DFT results

compound  system  theory  remark  result
amorphous 2:1:3 indium-gallium-zinc oxide  O atom (bonded to 2 In, 1 Ga and 1 Zn; 2.71 Å from the defect) at an O vacancy holding one H (charge -1; as H on metal; the missing O was bonded to 2 In and 2 Zn; nearest metals Zn at 1.8 Å, Zn at 1.9 Å, In at 2.4 Å, In at 3.1 Å and Zn at 3.5 Å)  LAK on r2SCAN geometries  such values missed their lab check; a learned potential made the glass; the structure isn't a minimum in HSE06; it may ionize in a larger cell; metals trap two of the electrons, and in HSE06 such forms are almost never as stable as charge +1  ¹⁷O NMR quadrupolar coupling parameter C_Q -2.33 MHz
amorphous-phase In2O3  O atom (bonded to 3 In; 3.33 Å from the defect) at interstitial H (charge -1; as a hydroxyl; nearest metals In at 2.6 Å, In at 2.7 Å, In at 2.8 Å, In at 3.5 Å and In at 3.6 Å)  LAK on r2SCAN geometries  such values missed their lab check; a learned potential made the glass; the structure isn't a minimum in HSE06; it may ionize in a larger cell; metals trap two of the electrons, and in HSE06 such forms are almost never as stable as charge +1; includes a lasting rearrangement of the glass  ¹⁷O NMR quadrupolar coupling parameter C_Q 4.50 MHz
amorphous InGaZnO4 of low density (5.24 g/cm³)  O atom (bonded to 2 In and 1 Ga; 3.58 Å from the defect) at interstitial H (charge +1; as a hydroxyl; nearest metals Ga at 2.4 Å, In at 2.6 Å, Zn at 2.7 Å, Ga at 2.9 Å and Zn at 3.4 Å)  HSE06 on r2SCAN geometries  such values missed their lab check; a learned potential made the glass  ¹⁷O NMR quadrupolar coupling parameter C_Q 5.78 MHz
amorphous In-Ga oxide (In:Ga = 1:2)  O atom (bonded to 3 Ga at 1.92 to 2.09 Å), defect-free, quenched sample 5  LAK on r2SCAN geometries  such values missed their lab check; a learned potential made the glass  ¹⁷O NMR quadrupolar coupling parameter C_Q -3.17 MHz
amorphous 3:2:1 indium-gallium-zinc oxide  O atom (bonded to 1 In and 2 Zn; 3.22 Å from the defect) at interstitial H (charge -1; as H on metal; nearest metals Ga at 1.7 Å, Zn at 1.7 Å, Ga at 2.4 Å, In at 2.9 Å and In at 2.9 Å)  LAK on r2SCAN geometries  such values missed their lab check; a learned potential made the glass; usually not the lowest form at this charge  ¹⁷O NMR quadrupolar coupling parameter C_Q 5.36 MHz
amorphous 1:3:6 indium-gallium-zinc oxide  O atom (bonded to 1 In, 1 Ga and 1 Zn; 2.70 Å from the defect) at interstitial H (charge -1; as H on metal; nearest metals Zn at 1.7 Å, Ga at 1.9 Å, Ga at 2.8 Å, In at 2.8 Å and Zn at 2.9 Å)  r2SCAN meta-GGA  such values missed their lab check; a learned potential made the glass; usually not the lowest form at this charge  ¹⁷O NMR quadrupolar coupling parameter C_Q 3.68 MHz; EFG tensor asymmetry 0.70
amorphous 3:1:1 indium-gallium-zinc oxide  O atom (bonded to 3 In and 1 Zn; 2.82 Å from the defect) at an O vacancy (charge 0; the missing O was bonded to 2 In and 2 Zn; nearest metals In at 1.6 Å, In at 1.8 Å, Zn at 2.3 Å, Zn at 2.5 Å and Zn at 3.2 Å)  HSE06 on r2SCAN geometries  such values missed their lab check; a learned potential made the glass; includes a lasting rearrangement of the glass  ¹⁷O NMR quadrupolar coupling parameter C_Q -3.15 MHz
amorphous indium-zinc oxide (1:2 In:Zn)  O atom (bonded to 2 In and 2 Zn; 3.12 Å from the defect) at interstitial H (charge +1; as a hydroxyl; nearest metals Zn at 2.4 Å, Zn at 2.5 Å, Zn at 2.5 Å, In at 2.6 Å and Zn at 2.6 Å)  LAK on r2SCAN geometries  such values missed their lab check; a learned potential made the glass  ¹⁷O NMR quadrupolar coupling parameter C_Q 1.60 MHz
amorphous indium-zinc oxide (1:3 In:Zn)  O atom (bonded to 3 In and 1 Zn at 2.10 to 2.26 Å), defect-free, melt-quenched sample 5  LAK on r2SCAN geometries  such values missed their lab check; a learned potential made the glass  ¹⁷O NMR quadrupolar coupling parameter C_Q -1.96 MHz
amorphous gallium-zinc oxide (2:1 Ga:Zn)  O atom (bonded to 2 Ga and 2 Zn; 2.87 Å from the defect) at an O vacancy (charge +2; the missing O was bonded to 3 Ga; nearest metals Ga at 2.3 Å, Ga at 2.4 Å, Ga at 2.7 Å, Zn at 2.9 Å and Ga at 3.1 Å)  HSE06 on r2SCAN geometries  such values missed their lab check; a learned potential made the glass; includes a lasting rearrangement of the glass  ¹⁷O NMR quadrupolar coupling parameter C_Q 2.88 MHz
amorphous In-Ga oxide (In:Ga = 1:5)  O atom (bonded to 3 Ga at 1.85 to 1.92 Å), defect-free, quenched sample 7  r2SCAN with semicore states  such values missed their lab check; a learned potential made the glass  ¹⁷O NMR quadrupolar coupling parameter C_Q 6.78 MHz
amorphous indium-zinc oxide (1:1 In:Zn)  O atom (bonded to 2 In and 2 Zn; 1.60 Å from the defect) at an O vacancy holding two H (charge +2; as one H on metal and a hydroxyl; the missing O was bonded to 3 In and 1 Zn; nearest metals Zn at 1.8 Å, In at 2.2 Å, In at 2.3 Å, In at 2.8 Å and In at 3.0 Å)  HSE06 on r2SCAN geometries  such values missed their lab check; a learned potential made the glass  ¹⁷O NMR quadrupolar coupling parameter C_Q 2.00 MHz